{"compound": "hexagonal lanthanum oxide", "system": "Al–Sr complex (AlLa–SrLa)", "method": "hybrid DFT (HSE06)", "remark": "the host may rearrange around Al_La–Sr_La(+1); shallow levels aren't counted", "q_max (most positive stable charge) [e]": 1}
{"compound": "Y3Ni2In3(11-21) surface", "space_group": "P-62m, #189", "system": "outermost layer 2 Ni, subsurface 2 Y", "method": "DFT (r2SCAN)", "electron work function [eV]": 3.49}
{"compound": "C13H14Cl2N2Zn(10-1) surface", "space_group": "P2_1/m, #11", "system": "outermost layer 2 H, subsurface 2 H (out of C3H4Cl), Cl, 2 C, C3H2Cl (out of C3H4Cl), ZnC2H2, C2H, H, 2 C and C2N2H4", "method": "r2SCAN+rVV10", "position of filled surface states above the valence band edge [eV]": 0.34, "mean of the two principal surface stresses (tension positive) [N/m]": 0.1}
{"compound": "diamond-cubic germanium", "space_group": "Fd-3m, #227", "system": "N–Si complex (NGe–SiGe)", "method": "hybrid DFT (HSE06)", "(1+/0) charge transition level above the VBM [eV]": 0.09, "(1+/0) charge transition level below the CBM [eV]": 0.66, "(0/1-) charge transition level above the VBM [eV]": 0.31, "(0/1-) charge transition level below the CBM [eV]": 0.44}
{"compound": "ScPSe3S", "space_group": "P-1", "system": "S vacancy, in the growth that favours it most", "method": "r2SCAN+rVV10 with HSE06 band edges", "remark": "further charges may be stable", "formation energy (E_F = E_g/2) [eV]": 1.08}
{"compound": "MgBeSn2P4(112) surface", "space_group": "I-4, #82", "system": "outermost layer 2 P (out of 3 P), subsurface MgBeSn2, from the bulk band edges", "method": "DFT (r2SCAN)", "CBM depth below vacuum [eV]": 4.26}
{"compound": "ordered inverse spinel magnesium orthotitanate", "system": "Mg interstitial (Mg(i))", "method": "r2SCAN with HSE06 band edges", "remark": "further charges may be stable", "number of unpaired electrons in the +2 charge state": 0.00, "number of unpaired electrons in the +1 charge state": 1}
{"compound": "NiRuF6(01-12) surface", "space_group": "R-3, #148", "system": "outermost layer a half layer of F, subsurface 2 F, NiRu, 2 F, 2 F and 2 F", "method": "r2SCAN+U", "position of filled surface states above the valence band edge [eV]": 0.36, "mean of the two principal surface stresses (tension positive) [N/m]": 0.5}